DFT results

| formula | case | theory | remark | change in the cell's dipole moment on adsorption (positive if its positive end points outward) [e Å] | change in work function on adsorption [eV] | zero-point correction to the adsorption energy [eV] | harmonic entropy of adsorption (250 °C, 1 bar) [J/(mol K)] |
|---|---|---|---|---|---|---|---|
| bare Ru(0001) surface | H2O adsorbed on a full inhibitor layer of butanoic acid (bound by nPrCOOH → C4H7O2* + ½ H2; 6.3 per nm²), 1.57 nm² surface unit cell | r2SCAN+rVV10 | includes a rearrangement of the surface | 0.12 | -0.14 | 0.13 | -168 |